First-principles data

Within N12, ordered Ta0.25Nb0.75As0.5P0.5 [Cm] is found to have a lowest zone-center optical phonon frequency (negative if imaginary) of 140.4 cm⁻¹.
Nb3B4 [Immm] (strained +1.5% in shear between [010] and [001]) was studied in GGA-PBEsol, where its electronic density of states near the Fermi level (within about 0.2 eV) equals 0.295 states/eV per atom, its E_strain equals 1.754 meV atom⁻¹ and its shear stress τ equals 3.634 GPa.
CuAu2Mg3 [Cmmm] was studied in mBEEF, where its average volume per atom equals 16.4 Å³ per atom.
Within PET-OMAD-S (machine-learned potential), Ta5Nb3Se4 [I4mm] (remark: doubtful: it includes the strain energy of another functional's geometry) is found to have a formation enthalpy of -0.57 eV/atom.
β-barium hexafluorozirconate (+1.5% biaxial strain parallel to (001)) was studied in DD-r²SCANH, where its calculated min. direct gap equals 11.90 eV.
Within r²SCAN+rVV10, Mo2SSeTe2 [Pm] is found to have a formation enthalpy of -0.51 eV/atom.
Within HSE06, NaScSe2 [R3m] (lattice parameters set to ScAgSe2 values) is found to have a calculated VBM–CBM gap of 2.50 eV.
Within RS-DDH+SOC, PbSrAg4O4 [C2] is found to have a calculated VBM–CBM gap of 2.65 eV.
Al3As2Sb [I-4m2] was studied in LDA (remark: doubtful), where its electron effective mass m* equals 0.33 m_e.
Within PET-OMat-S (machine-learned potential), RhZn6Ti [Fm-3m] is found to have a formation enthalpy of -0.19 eV/atom.
Within HSE06, Ni2YGeP [I4mm] is found to have a calculated VBM–CBM gap of 0.00 eV.
2H-niobium disulphide [P63/mmc] (+1% strain applied along the [11-20] axis) was studied in HSE06+D3(BJ), where its lowest zone-center optical phonon frequency (negative if imaginary) equals 44.80 cm⁻¹.
ZnAgIn [P4/nmm] was studied in PET-OMat-S (machine-learned potential), where its lowest zone-center optical phonon frequency (negative if imaginary) equals 41.24 cm⁻¹.
Pt2Nb [I4/mmm] was studied in GGA-PBEsol, where its K0 equals 265 GPa.
Within rMS-RPBEl, La2MgZnN [P4/mmm] is found to have an average volume per atom of 22.9 Å³ per atom.
Within PET-OMat-S (machine-learned potential), ZrV5Au2 [P-4m2] is found to have a formation enthalpy of -0.04 eV/atom.
Within GGA-PBEsol, Sn3Bi2Sb6 [R3m] is found to have a K0 of 46 GPa.
Within Hartree-Fock, ordered Cs1.5K0.5AuBi [Pm] is found to have an average volume per atom of 49.6 Å³ per atom.
Within HSE06, VNa2KO4 [I-42m] (pressurized to 2.5 GPa) is found to have a calculated min. direct gap of 5.577 eV.
Within r²SCAN+D3(BJ), O1-nickel dioxide (strained +1.2% in shear between [1-100] and [0001]) is found to have an E_strain of 0.043 meV atom⁻¹ and a shear stress τ of 0.114 GPa.
NaAgYInI6 [R3] (+2% biaxial strain in the (0001) plane) was studied in GGA-PBEsol, where its lowest zone-center optical phonon frequency (negative if imaginary) equals 29.44 cm⁻¹.
HfVO4 [I41md] was studied in PBEsol+SOC, where its net spin moment equals 0.17 μB per atom.
Within rVV10, ordered Zr0.5Ti0.5VS4 [C2/m] (remark: doubtful: the cell and its end members may not have kept one structure) is found to have a mixing energy relative to TiVS4 and ZrVS4 in the P2/m structure of 7.107 meV atom⁻¹.
Ga3B2NSb4 [R3m] was studied in MS2, where its electronic density of states near the Fermi level (within about 0.2 eV) equals 0.170 states/eV per atom.
HfRb2F4Cl2 [C2/m] was studied in GGA-PBEsol, where its θD from elastic constants equals 168.4 K.
Within r²SCAN, Ru3Ta [P63/mmc] is found to have a formation enthalpy of -0.19 eV/atom.
Within r²SCAN, AgAcOSe [P4/nmm] (+1% biaxial strain parallel to (110)) is found to have an average volume per atom of 21.7 Å³ per atom.
Within GGA-PBEsol, SrScPt2Ga4 [Amm2] (remark: without LO-TO splitting) is found to have an ω_max(Γ) of 232 cm⁻¹.
CuLuS2 [R-3m] was studied in GGA-PBEsol, where its formation enthalpy equals -1.23 eV/atom.
Within GGA-PBEsol, TiIrRhGa [I-4m2] is found to have a c13 of 185.0 GPa, a c33 of 345.0 GPa, a c44 of 114.7 GPa, an isotropically averaged Drude plasma energy of 4.867 eV, an ab-plane unscreened plasma frequency of 1.977 eV and an intraband plasma energy for polarisation parallel to the c axis of 7.952 eV.
ordered Sn0.5Si0.5HfO4 [Cmmm] was studied in r²SCAN, where its calculated VBM–CBM gap equals 2.56 eV.
Zn2Li2Ca3P4 [P-3m1] was studied in PET-OMat-S (machine-learned potential), where its lowest zone-center optical phonon frequency (negative if imaginary) equals 65.97 cm⁻¹.